Relaxed structures from a DFT study of interstitial He at the Frank partial of interstitial type in Si (Fd-3m)

They can include metastable forms and reference structures, such as a clean host or a free molecule. Learned potentials proposed many of the starting structures, and made any amorphous part.

The defect in the dipole's cell (HeSi624, charge +2), relaxed in r2SCAN:
625
Lattice="20.0514 -20.3168 -0.0005 20.2121 20.3168 -0.0013 0 0 15.3992" pbc="T T T"
Si 25.365 -12.385 0.025
Si 18.651 -9.757 0.02
Si 14.118 -9.169 0.005
Si 20.899 -9.007 0.041
Si 14.137 -6.776 0.044
Si 25.557 6.789 0.042
Si 18.801 9.017 0.039
Si 25.579 9.18 0.003
Si 21.049 9.767 0.017
Si 14.339 12.398 0.021
Si 25.376 -10.04 0.062
Si 27.664 -9.512 0.103
Si 27.657 -7.128 0.119
Si 20.924 -6.656 0.08
Si 29.925 -6.548 0.131
Si 23.202 -5.967 0.101
Si 16.371 -5.901 0.069
Si 23.244 -3.592 0.14
Si 16.384 -3.521 0.119
Si 11.805 -2.818 0.121
Si 18.662 -2.739 0.129
Si 21.032 2.749 0.129
Si 23.307 3.531 0.119
Si 16.454 3.603 0.141
Si 23.325 5.911 0.067
Si 16.497 5.978 0.101
Si 9.778 6.563 0.134
Si 18.776 6.666 0.079
Si 12.046 7.142 0.12
Si 12.039 9.527 0.103
Si 14.327 10.053 0.06
Si 29.94 -4.147 0.176
Si 25.53 -2.882 0.167
Si 18.711 -0.367 0.192
Si 20.986 0.377 0.192
Si 14.168 2.894 0.169
Si 27.852 2.866 0.165
Si 9.764 4.162 0.18
Si 25.522 -0.461 0.279
Si 14.181 0.472 0.279
Si 11.921 -0.298 0.425
Si 27.775 0.321 0.428
Si 8.312 -1.346 1.472
Si 31.398 1.352 1.453
Si 6.025 -1.138 1.598
Si 33.747 -1.116 1.648
Si 33.685 1.148 1.589
Si 35.856 -1.95 1.731
Si 5.971 1.126 1.666
Si 3.862 1.961 1.74
Si 37.836 1.98 1.732
Si 22.1 18.347 1.731
Si 19.952 19.158 1.747
Si 19.769 -19.146 1.753
Si 17.569 -15.995 1.835
Si 6.39 -4.773 1.84
Si 8.509 -3.643 1.84
Si 31.193 3.648 1.839
Si 33.311 4.78 1.838
Si 22.138 16.006 1.834
Si 24.124 -16.053 1.873
Si 19.763 -15.2 1.855
Si 13.084 -13.209 1.868
Si 26.446 -13.243 1.95
Si 19.758 -12.869 1.9
Si 15.267 -12.234 1.888
Si 21.993 -12.139 1.922
Si 15.276 -9.876 1.927
Si 10.81 -9.58 1.892
Si 17.503 -9.018 1.948
Si 10.861 -7.199 1.89
Si 33.334 -4.732 1.895
Si 35.634 -4.252 1.865
Si 6.371 4.745 1.903
Si 28.838 7.21 1.887
Si 22.195 9.029 1.946
Si 28.888 9.59 1.892
Si 24.422 9.887 1.925
Si 17.711 12.149 1.919
Si 24.433 12.244 1.886
Si 19.946 12.879 1.896
Si 26.616 13.217 1.866
Si 13.258 13.257 1.945
Si 19.943 15.211 1.852
Si 28.742 -10.433 2.032
Si 22.012 -9.804 1.963
Si 24.289 -9.177 1.988
Si 31.002 -7.486 2.041
Si 24.309 -6.813 2.023
Si 17.521 -6.657 1.99
Si 26.59 -6.195 2.047
Si 12.981 -6.036 1.972
Si 19.782 -5.881 2.009
Si 12.972 -3.599 2.037
Si 19.814 -3.518 2.05
Si 19.915 5.891 2.008
Si 26.71 6.061 1.977
Si 13.111 6.208 2.049
Si 22.176 6.667 1.988
Si 15.392 6.825 2.023
Si 8.701 7.501 2.043
Si 15.413 9.189 1.987
Si 17.69 9.814 1.961
Si 10.961 10.448 2.031
Si 26.625 -3.788 2.081
Si 28.904 -3.141 2.135
Si 22.101 -2.786 2.068
Si 15.231 -2.739 2.051
Si 22.125 -0.41 2.124
Si 17.573 0.42 2.124
Si 17.595 2.796 2.069
Si 24.452 2.751 2.056
Si 10.796 3.155 2.138
Si 19.881 3.527 2.05
Si 26.698 3.63 2.067
Si 13.076 3.8 2.084
Si 15.307 -0.343 2.177
Si 24.39 0.353 2.176
Si 28.816 -0.702 2.419
Si 10.887 0.717 2.423
Si 8.839 -0.076 3.336
Si 30.871 0.088 3.321
Si 5.048 -1.929 3.545
Si 34.664 1.937 3.536
Si 32.542 -1.581 3.566
Si 2.893 -1.158 3.646
Si 36.819 1.17 3.642
Si 7.172 1.595 3.583
Si 20.779 -18.339 3.68
Si 36.853 -1.145 3.655
Si 2.865 1.157 3.667
Si 18.94 18.349 3.676
Si 20.839 -15.996 3.776
Si 23.057 -15.255 3.801
Si 16.472 -15.231 3.766
Si 16.434 -12.908 3.809
Si 23.083 -12.941 3.845
Si 18.646 -12.098 3.828
Si 11.958 -10.236 3.819
Si 9.712 -6.547 3.804
Si 5.189 -4.22 3.756
Si 9.735 -4.155 3.789
Si 32.256 -3.87 3.815
Si 7.449 3.885 3.825
Si 29.967 4.163 3.786
Si 34.515 4.228 3.753
Si 29.988 6.555 3.802
Si 32.123 7.714 3.796
Si 27.741 10.246 3.817
Si 21.055 12.108 3.825
Si 27.789 12.611 3.796
Si 23.267 12.919 3.807
Si 16.621 12.953 3.84
Si 23.231 15.24 3.765
Si 16.649 15.268 3.794
Si 18.868 16.007 3.772
Si 25.365 -12.385 3.875
Si 25.376 -10.04 3.911
Si 18.651 -9.757 3.87
Si 14.118 -9.169 3.855
Si 20.899 -9.007 3.891
Si 14.137 -6.776 3.894
Si 20.924 -6.656 3.93
Si 16.371 -5.901 3.919
Si 23.324 5.912 3.918
Si 18.775 6.667 3.929
Si 25.555 6.795 3.897
Si 18.801 9.017 3.889
Si 25.578 9.185 3.856
Si 21.049 9.768 3.867
Si 14.327 10.053 3.91
Si 14.339 12.398 3.871
Si 27.664 -9.512 3.953
Si 27.657 -7.128 3.969
Si 29.925 -6.548 3.98
Si 23.203 -5.967 3.951
Si 29.939 -4.147 4.025
Si 23.245 -3.591 3.99
Si 16.384 -3.521 3.969
Si 25.532 -2.881 4.016
Si 11.805 -2.818 3.971
Si 18.662 -2.739 3.979
Si 18.711 -0.367 4.042
Si 20.986 0.377 4.042
Si 21.03 2.749 3.981
Si 27.893 2.831 3.974
Si 14.167 2.894 4.018
Si 23.304 3.532 3.973
Si 16.453 3.603 3.99
Si 9.765 4.163 4.03
Si 16.496 5.979 3.951
Si 9.778 6.563 3.983
Si 12.046 7.142 3.97
Si 12.039 9.527 3.953
Si 25.52 -0.46 4.127
Si 14.18 0.473 4.129
Si 11.921 -0.298 4.275
Si 27.78 0.311 4.271
Si 8.313 -1.345 5.322
Si 31.398 1.355 5.312
Si 6.026 -1.138 5.447
Si 33.685 1.149 5.44
Si 33.743 -1.115 5.496
Si 5.974 1.127 5.516
Si 19.762 -19.145 5.6
Si 35.853 -1.949 5.58
Si 3.866 1.962 5.589
Si 37.826 1.98 5.576
Si 22.099 18.348 5.581
Si 19.951 19.159 5.595
Si 24.125 -16.053 5.723
Si 17.567 -15.995 5.684
Si 19.763 -15.2 5.705
Si 13.084 -13.209 5.719
Si 19.757 -12.869 5.749
Si 15.267 -12.234 5.738
Si 10.81 -9.581 5.742
Si 10.861 -7.2 5.74
Si 6.39 -4.773 5.69
Si 33.334 -4.731 5.744
Si 35.633 -4.251 5.715
Si 8.509 -3.643 5.69
Si 31.191 3.65 5.689
Si 33.31 4.78 5.687
Si 28.838 7.208 5.736
Si 28.888 9.588 5.741
Si 24.432 12.246 5.737
Si 19.945 12.88 5.746
Si 26.616 13.218 5.716
Si 19.942 15.211 5.701
Si 22.138 16.006 5.684
Si 26.447 -13.243 5.799
Si 21.993 -12.139 5.772
Si 15.276 -9.876 5.777
Si 22.012 -9.804 5.813
Si 24.288 -9.177 5.838
Si 17.503 -9.018 5.798
Si 17.521 -6.657 5.84
Si 12.981 -6.037 5.822
Si 6.372 4.745 5.753
Si 26.716 6.049 5.82
Si 22.175 6.668 5.838
Si 22.194 9.029 5.796
Si 15.413 9.189 5.837
Si 17.689 9.815 5.811
Si 24.42 9.891 5.775
Si 17.71 12.151 5.768
Si 13.258 13.258 5.795
Si 28.742 -10.433 5.881
Si 31.002 -7.486 5.89
Si 24.309 -6.813 5.872
Si 26.59 -6.195 5.897
Si 19.782 -5.881 5.858
Si 26.625 -3.787 5.931
Si 12.972 -3.6 5.886
Si 19.815 -3.518 5.9
Si 22.102 -2.786 5.917
Si 15.23 -2.739 5.901
Si 24.465 2.749 5.899
Si 17.592 2.796 5.918
Si 19.878 3.527 5.899
Si 26.724 3.611 5.886
Si 13.076 3.8 5.934
Si 19.914 5.891 5.857
Si 13.111 6.208 5.899
Si 15.392 6.826 5.873
Si 8.702 7.501 5.893
Si 10.961 10.448 5.881
Si 28.905 -3.141 5.984
Si 22.126 -0.41 5.974
Si 15.306 -0.343 6.027
Si 17.571 0.42 5.974
Si 24.392 0.353 6.025
Si 10.796 3.156 5.989
Si 28.817 -0.702 6.269
Si 10.888 0.717 6.273
Si 8.839 -0.076 7.186
Si 30.871 0.086 7.176
Si 5.048 -1.928 7.394
Si 32.542 -1.582 7.416
Si 7.172 1.595 7.435
Si 34.666 1.937 7.386
Si 20.78 -18.338 7.524
Si 2.893 -1.158 7.495
Si 36.853 -1.145 7.504
Si 2.865 1.158 7.514
Si 36.82 1.17 7.492
Si 18.94 18.35 7.525
Si 20.839 -15.996 7.625
Si 16.471 -15.231 7.615
Si 5.189 -4.219 7.605
Si 9.735 -4.155 7.639
Si 29.966 4.164 7.638
Si 34.513 4.228 7.603
Si 32.123 7.714 7.646
Si 27.789 12.61 7.646
Si 23.231 15.241 7.615
Si 16.648 15.268 7.643
Si 18.868 16.007 7.622
Si 23.057 -15.255 7.65
Si 16.433 -12.908 7.659
Si 23.083 -12.941 7.694
Si 25.365 -12.385 7.725
Si 18.646 -12.098 7.678
Si 11.958 -10.237 7.669
Si 18.651 -9.757 7.72
Si 14.118 -9.169 7.704
Si 20.899 -9.007 7.741
Si 14.137 -6.777 7.743
Si 9.712 -6.547 7.654
Si 32.256 -3.87 7.665
Si 7.449 3.885 7.675
Si 29.987 6.555 7.652
Si 25.557 6.791 7.738
Si 18.801 9.017 7.739
Si 25.579 9.182 7.701
Si 21.048 9.768 7.717
Si 27.742 10.244 7.667
Si 21.055 12.108 7.674
Si 14.339 12.399 7.721
Si 23.267 12.919 7.657
Si 16.621 12.953 7.69
Si 25.376 -10.04 7.761
Si 27.664 -9.513 7.803
Si 27.657 -7.128 7.818
Si 20.924 -6.656 7.78
Si 29.925 -6.549 7.829
Si 23.203 -5.967 7.8
Si 16.37 -5.901 7.768
Si 23.245 -3.591 7.839
Si 16.384 -3.521 7.818
Si 11.805 -2.818 7.821
Si 18.661 -2.74 7.828
Si 21.03 2.749 7.826
Si 27.893 2.83 7.817
Si 23.305 3.531 7.813
Si 16.453 3.603 7.841
Si 23.325 5.912 7.765
Si 16.496 5.978 7.801
Si 9.778 6.564 7.833
Si 18.775 6.667 7.779
Si 12.046 7.142 7.82
Si 12.039 9.527 7.803
Si 14.327 10.054 7.759
Si 29.94 -4.148 7.873
Si 25.532 -2.882 7.866
Si 18.71 -0.368 7.891
Si 20.983 0.377 7.889
Si 14.167 2.894 7.869
Si 9.765 4.163 7.88
Si 25.522 -0.46 7.977
Si 14.181 0.472 7.979
Si 11.921 -0.298 8.125
Si 27.783 0.311 8.121
Si 8.312 -1.346 9.172
Si 31.4 1.354 9.165
Si 6.025 -1.138 9.297
Si 33.745 -1.116 9.346
Si 33.687 1.148 9.289
Si 19.771 -19.146 9.446
Si 35.855 -1.95 9.43
Si 5.971 1.127 9.366
Si 3.862 1.962 9.439
Si 37.838 1.981 9.419
Si 22.101 18.347 9.43
Si 19.953 19.159 9.443
Si 17.569 -15.995 9.533
Si 6.39 -4.773 9.54
Si 8.509 -3.643 9.54
Si 31.189 3.649 9.541
Si 33.309 4.779 9.537
Si 22.138 16.006 9.533
Si 24.125 -16.053 9.572
Si 19.763 -15.2 9.554
Si 13.083 -13.21 9.569
Si 26.446 -13.243 9.649
Si 19.758 -12.869 9.599
Si 15.266 -12.234 9.588
Si 21.993 -12.139 9.622
Si 15.276 -9.877 9.627
Si 10.81 -9.581 9.592
Si 17.503 -9.019 9.648
Si 10.861 -7.2 9.589
Si 33.334 -4.73 9.595
Si 35.633 -4.251 9.565
Si 6.371 4.745 9.603
Si 28.839 7.205 9.588
Si 22.195 9.028 9.645
Si 28.889 9.586 9.592
Si 24.422 9.887 9.624
Si 17.71 12.149 9.617
Si 24.433 12.244 9.586
Si 19.946 12.88 9.595
Si 26.616 13.217 9.565
Si 13.258 13.258 9.645
Si 19.943 15.211 9.551
Si 28.742 -10.433 9.731
Si 22.012 -9.804 9.663
Si 24.289 -9.177 9.688
Si 31.002 -7.485 9.74
Si 24.309 -6.813 9.722
Si 17.52 -6.657 9.689
Si 26.59 -6.195 9.746
Si 12.981 -6.037 9.671
Si 19.782 -5.882 9.708
Si 12.972 -3.6 9.736
Si 19.813 -3.518 9.749
Si 24.454 2.749 9.744
Si 19.881 3.527 9.748
Si 26.705 3.623 9.713
Si 19.915 5.891 9.707
Si 26.711 6.055 9.666
Si 13.111 6.208 9.748
Si 22.176 6.667 9.687
Si 15.392 6.825 9.723
Si 8.702 7.501 9.743
Si 15.413 9.189 9.686
Si 17.69 9.814 9.66
Si 10.961 10.449 9.731
Si 26.626 -3.787 9.781
Si 28.908 -3.143 9.832
Si 22.1 -2.787 9.767
Si 15.231 -2.739 9.751
Si 22.121 -0.411 9.821
Si 17.573 0.42 9.824
Si 17.595 2.796 9.768
Si 10.796 3.155 9.838
Si 13.076 3.8 9.784
Si 15.307 -0.343 9.877
Si 24.384 0.352 9.87
Si 28.826 -0.705 10.118
Si 10.887 0.717 10.123
Si 8.838 -0.076 11.036
Si 30.879 0.095 11.036
Si 5.047 -1.929 11.244
Si 34.688 1.941 11.223
Si 32.546 -1.581 11.268
Si 2.892 -1.158 11.345
Si 36.837 1.17 11.334
Si 7.171 1.595 11.284
Si 20.777 -18.339 11.377
Si 36.858 -1.146 11.352
Si 2.863 1.158 11.365
Si 18.944 18.349 11.373
Si 20.838 -15.996 11.475
Si 23.056 -15.256 11.5
Si 16.473 -15.23 11.464
Si 16.435 -12.907 11.509
Si 23.083 -12.941 11.544
Si 18.647 -12.098 11.527
Si 11.956 -10.239 11.518
Si 9.712 -6.547 11.504
Si 5.188 -4.219 11.455
Si 9.735 -4.155 11.488
Si 32.257 -3.869 11.517
Si 7.449 3.885 11.525
Si 29.959 4.149 11.491
Si 34.516 4.228 11.451
Si 29.985 6.544 11.505
Si 32.12 7.711 11.496
Si 27.741 10.245 11.516
Si 21.055 12.108 11.524
Si 27.789 12.61 11.495
Si 23.268 12.918 11.506
Si 16.622 12.951 11.538
Si 23.231 15.24 11.464
Si 16.651 15.265 11.491
Si 18.87 16.007 11.471
Si 25.365 -12.385 11.575
Si 25.376 -10.04 11.611
Si 18.651 -9.758 11.569
Si 14.117 -9.17 11.554
Si 20.899 -9.008 11.591
Si 14.137 -6.777 11.593
Si 20.922 -6.658 11.63
Si 16.37 -5.901 11.618
Si 27.852 2.837 11.636
Si 23.325 5.911 11.615
Si 18.776 6.666 11.629
Si 25.557 6.789 11.59
Si 18.801 9.017 11.588
Si 25.579 9.181 11.552
Si 21.049 9.767 11.567
Si 14.327 10.053 11.609
Si 14.339 12.398 11.57
Si 27.664 -9.512 11.653
Si 27.657 -7.127 11.668
Si 29.925 -6.547 11.68
Si 23.201 -5.97 11.65
Si 29.94 -4.147 11.725
Si 23.241 -3.595 11.689
Si 16.384 -3.521 11.668
Si 25.526 -2.889 11.715
Si 11.805 -2.818 11.671
Si 18.662 -2.74 11.678
Si 18.712 -0.368 11.741
Si 20.986 0.377 11.741
Si 21.033 2.749 11.677
Si 14.168 2.894 11.718
Si 23.308 3.531 11.666
Si 16.454 3.603 11.69
Si 9.764 4.163 11.729
Si 16.497 5.978 11.651
Si 9.778 6.563 11.683
Si 12.046 7.142 11.67
Si 12.039 9.527 11.653
Si 25.503 -0.471 11.82
Si 14.181 0.472 11.829
Si 27.754 0.293 11.948
Si 11.921 -0.298 11.974
Si 8.312 -1.346 13.022
Si 31.498 1.357 13.013
Si 6.025 -1.138 13.147
Si 33.76 1.131 13.138
Si 33.761 -1.131 13.194
Si 5.971 1.127 13.215
Si 19.765 -19.146 13.299
Si 35.868 -1.961 13.279
Si 3.862 1.961 13.289
Si 37.83 1.98 13.276
Si 22.099 18.347 13.28
Si 19.951 19.158 13.295
Si 24.124 -16.053 13.422
Si 17.568 -15.995 13.384
Si 19.763 -15.2 13.404
Si 13.087 -13.204 13.418
Si 19.758 -12.869 13.449
Si 15.269 -12.231 13.437
Si 10.809 -9.581 13.441
Si 10.86 -7.2 13.439
Si 6.39 -4.773 13.39
Si 33.337 -4.732 13.444
Si 35.638 -4.259 13.415
Si 8.509 -3.643 13.39
Si 31.213 3.652 13.391
Si 33.318 4.788 13.386
Si 28.835 7.207 13.435
Si 28.887 9.587 13.44
Si 24.433 12.243 13.436
Si 19.946 12.879 13.445
Si 26.616 13.217 13.415
Si 19.943 15.21 13.401
Si 22.138 16.006 13.383
Si 26.446 -13.243 13.499
Si 21.993 -12.14 13.472
Si 15.277 -9.874 13.476
Si 22.012 -9.804 13.513
Si 24.288 -9.177 13.538
Si 17.504 -9.018 13.497
Si 17.521 -6.656 13.539
Si 12.981 -6.037 13.521
Si 6.371 4.745 13.453
Si 26.711 6.05 13.519
Si 22.176 6.667 13.537
Si 22.195 9.028 13.495
Si 15.413 9.189 13.536
Si 17.69 9.815 13.51
Si 24.422 9.887 13.474
Si 17.71 12.15 13.467
Si 13.259 13.257 13.495
Si 28.742 -10.433 13.581
Si 31.002 -7.485 13.59
Si 24.308 -6.814 13.572
Si 26.589 -6.196 13.597
Si 19.782 -5.881 13.558
Si 26.622 -3.789 13.632
Si 12.972 -3.6 13.586
Si 19.814 -3.517 13.599
Si 22.101 -2.787 13.617
Si 15.231 -2.739 13.6
Si 17.595 2.796 13.618
Si 24.459 2.751 13.599
Si 19.882 3.527 13.599
Si 26.711 3.616 13.585
Si 13.076 3.8 13.634
Si 19.915 5.89 13.557
Si 13.111 6.208 13.598
Si 15.392 6.825 13.572
Si 8.701 7.501 13.593
Si 10.961 10.448 13.581
Si 28.902 -3.144 13.685
Si 22.126 -0.41 13.674
Si 15.307 -0.343 13.727
Si 17.573 0.42 13.674
Si 24.391 0.353 13.725
He 29.132 1.96 13.661
Si 10.797 3.155 13.688
Si 28.811 -0.71 13.968
Si 10.887 0.717 13.972
Si 8.838 -0.076 14.885
Si 30.889 0.078 14.855
Si 5.047 -1.928 15.094
Si 32.553 -1.586 15.114
Si 7.171 1.595 15.134
Si 34.685 1.939 15.097
Si 20.776 -18.339 15.228
Si 2.892 -1.158 15.195
Si 36.856 -1.146 15.205
Si 2.862 1.158 15.215
Si 36.835 1.169 15.198
Si 18.943 18.348 15.226
Si 20.838 -15.996 15.325
Si 16.473 -15.229 15.315
Si 5.188 -4.219 15.305
Si 9.735 -4.155 15.338
Si 29.962 4.17 15.344
Si 34.516 4.229 15.303
Si 32.123 7.716 15.345
Si 27.789 12.61 15.345
Si 23.231 15.24 15.314
Si 16.651 15.264 15.345
Si 18.87 16.006 15.322
Si 23.056 -15.256 15.35
Si 16.435 -12.907 15.359
Si 23.083 -12.941 15.394
Si 18.647 -12.098 15.377
Si 11.958 -10.236 15.368
Si 9.712 -6.547 15.353
Si 32.257 -3.873 15.364
Si 7.449 3.885 15.374
Si 29.987 6.558 15.351
Si 27.741 10.244 15.366
Si 21.055 12.108 15.374
Si 23.268 12.918 15.356
Si 16.622 12.95 15.391
